- In4TeSe2S (P3m1): PBE+D3(BJ) a-axis lattice constant 4.066 Å, c-axis length 16.60 Å
- AlGaAs2 (I-4m2): HSE06 calculated largest gap near E_F 1.449 eV, calculated occupied-unoccupied gap 1.449 eV
- L10 CoPt (P4/mmm), (101) surface, 13.1 Å film: PBE density of states N(E) averaged over approximately E_F ± 0.2 eV 1.193 states/eV per atom, spin polarization around the Fermi energy -67.88 %, largest atomic spin magnetic moment 1.960 μ_B
- Co, film with its surfaces parallel to the (0001) planes, t ≈ 10 Å, outermost Co atoms replaced with Cu: PBE magnetic moment per atom 0.99 μB per atom